DFT results

At the r²SCAN level, Cd substituting for Zn in Cu6Zn in R-3 (1 in 4) shows a substitution energy of 0.7 eV.

According to HSE, lithium incorporated on the beryllium sublattice in BeP₂ (beryllium phosphide) in P4₁2₁2 (1 in 16) has a calculated maximum bandgap in the neighbourhood of the Fermi energy of 1.497 eV and a calculated energy gap between occupied and unoccupied states of 0.000 eV.

According to CHGNet 0.3.0 (machine-learned potential), the (100) surface of GaAs in P42/mnm (10.4 Å film) has a surface energy γ of 0.1 J/m². In experiments on GaAs (zinc-blende, F-43m), the surface energy is 0.86 J/m² ((110) face).

According to r2SCAN+SOC, intermetallic Ti₃Nb₂Ru₅ in P-1 has a density of states N(E) averaged over approximately EF ± 0.4 eV of 0.689 states/eV per atom.

According to PET-MAD-S 1.6+D3(BJ) (machine-learned potential), Sc2In2Al2GaN7 in Cm has a ΔHf of -1.0 eV/atom.

At the r2SCAN+D3(BJ) level, a neutral vacancy on the tellurium sublattice (site 4 of 4) in AuGaTe₂ (gold gallium telluride) in P1 (32-atom cell, from the pure elements) shows a formation energy E_f of 1.4 eV.

According to GGA-PBEsol, sodium incorporated on the silicon sublattice in fluorite-type CoSi₂ in Fm-3m (1 in 16) has a substitution energy of 3.5 eV.

According to PET-OMat-S (machine-learned potential), Au9Cu in P2/m (remark: doubtful) has a θD from elastic constants of 116.7 K.

At the r²SCAN level, antimony incorporated on the selenium sublattice in stannite Cu₂CdGeSe₄ in I-42m (1 in 16) shows a substitution energy of 1.4 eV.

At the HSE level, B₃NPAs in Cm shows a density of states N(E) averaged over approximately EF ± 0.4 eV of 0.044 states/eV per atom.

According to HSE, a neutral vacancy on the gallium sublattice in intermetallic Ba₂PtGa in R3m (28-atom cell, from the pure elements) (remark: doubtful: it includes the strain energy of another functional's geometry) has a formation energy E_f of 1.0 eV.

At the HSE level, a (101)-oriented surface of intermetallic RhSn₂ in I4/mcm (6.4 Å film) shows a work function of 4.3 eV.

At the HSE level, a neutral vacancy on the antimony sublattice in U₂SbN₂ in I4/mmm (25-atom cell) shows a net spin magnetic moment per cell of 18 μ_B and a maximum local spin moment of 1.469 μ_B.

According to HSE, thallium incorporated on the indium sublattice (11-fold site) in intermetallic Pt₂In₃ in P-3m1 (1 in 18) has a substitution energy of 1.0 eV.

According to r²SCAN, As substituting for Ge (site 1 of 3) in La2Ni3MnGe4 in P-4m2 (1 in 16) has a density of states N(E) averaged over approximately EF ± 0.4 eV of 0.531 states/eV per atom, a spin polarization near EF of 3.92 %, a net spin magnetic moment per cell of 14.05 μ_B and a maximum local spin moment of 3.807 μ_B.

According to r2SCAN+rVV10, the (11-20) surface of LiReO3 in R3c (10.1 Å film) (remark: doubtful: it includes the strain energy of another functional's geometry) has a surface energy γ of 1.5 J/m².

At the r²SCAN level, WN (tungsten nitride) in Pm-3m shows an a-axis lattice constant of 4.101 Å, a calculated density of 14.29 g/cm³, an avg. NN distance rNN of 2.050 Å and a minimum atomic pair distance r_min of 2.050 Å. Measurements on WN (phase not stated) find a density of 15940 kg/m³, or 15.94 g/cm³.

According to HSE, VCu7Ru in Imm2 has a density of states N(E) averaged over approximately EF ± 0.4 eV of 0.330 states/eV per atom.

According to r2SCAN+SOC, tin incorporated on the arsenic sublattice in La₂Ir₄AsP₃ in P-4m2 (1 in 4) (remark: doubtful: it includes the strain energy of another functional's geometry) has a substitution energy of 1.6 eV.

At the MACE-MPA-0 (machine-learned potential) level, wolframite-type GaTaO₄ shows a ΔHf of -2.6 eV/atom.

According to HSE, Pd₂AsTe in P-6m2 (remark: doubtful: it includes the strain energy of another functional's geometry) has a ΔHf of -0.4 eV/atom.

At the HSE level, a (110) film of Y3ScIn4 (about 10 Å thick, with Al for the outermost In) shows a density of states N(E) averaged over approximately EF ± 0.2 eV of 0.457 states/eV per atom.

At the vdW-DF2 level, a 2D form of NbSn₂PtS₈ (niobium tin platinum sulfide) in P2/m (1 layer) shows a ΔHf of -0.5 eV/atom.

According to LDA, a (010)-oriented surface of MgZn₂S₃ (magnesium zinc sulfide) in Imm2 (5.8 Å film) (remark: doubtful: it includes the strain energy of another functional's geometry) has a surface energy γ of 0.7 J/m².

According to r²SCAN, a (110)-oriented surface of intermetallic IrRh₃ in Pmmm (10.9 Å film) has a work function of 5.3 eV.

At the SevenNet-l3i5 (machine-learned potential) level, Zr2CoGe2 in C2/m shows an incompressibility of 142 GPa.

At the r²SCAN level, Ge substituting for B in NaBC in P63/mmc (1 in 18) shows an a-axis lattice constant of 2.839 Å, a c-axis length of 8.394 Å, an average bond length at the dopant site (3 nearest neighbors) of 1.852 Å and a relative change in mean atomic volume of 3.321 %.

According to HISS, a (100)-oriented film of intermetallic AgCu₄Al₂ (about 8 Å thick (on the ordered crystal's own axes)) has a calculated VBM–CBM gap of 0.0 eV.

According to HSE, cadmium incorporated on the copper sublattice in CuIn₂PSe₂ in I-4m2 (1 in 5) has a calculated maximum bandgap in the neighbourhood of the Fermi energy of 0.697 eV and a calculated energy gap between occupied and unoccupied states of 0.000 eV.

At the HSE level, a (110) film of Sr2Sn2Bi (about 9 Å thick (on the ordered crystal's own axes)) shows a density of states N(E) averaged over approximately EF ± 0.2 eV of 0.498 states/eV per atom.

At the HSE level, selenium incorporated on the tellurium sublattice in ordered KTe₀.₅S₁.₅ in P2₁/c (1 in 4) shows a calculated maximum bandgap in the neighbourhood of the Fermi energy of 3.250 eV and a calculated energy gap between occupied and unoccupied states of 3.250 eV.

According to r2SCAN+SOC, silver incorporated on the palladium sublattice (next to 8 Pd and 4 Te) in Pd₅Au₂Te (palladium gold telluride) in C2/m (1 in 20) (remark: doubtful: it includes the strain energy of another functional's geometry) has a substitution energy of 0.1 eV.